First-principles data

crystal  system  functional  remark  result
gaseous CFICF  -  ωB97M-V//ωB97X-D3(BJ)  not checked against measurements  adiabatic electron affinity (EA_a) 2.70 eV
gaseous Si(SiMe3)Cl3  name: trichloro(trimethylsilyl)silane  r²SCAN-D4//ωB97X-D3(BJ)  not checked against measurements  adiabatic electron affinity (EA_a) 0.58 eV; vertical detachment energy (VDE) of the anion 2.59 eV
gaseous AuCl(PMe3)  name: chloro(trimethylphosphine)gold  PBE0-D3(BJ)//ωB97X-D3(BJ)  not checked against measurements; the ion is at best metastable; a dipole-bound anion wouldn't show in this basis  adiabatic electron affinity (optimised anion fragmented but still loosely held together) -0.64 eV
gaseous C6H4F (SMILES Fc1cc[c]cc1)  -  ωB97M-V//ωB97X-D3(BJ)  not checked against measurements  adiabatic electron affinity (EA_a) 1.34 eV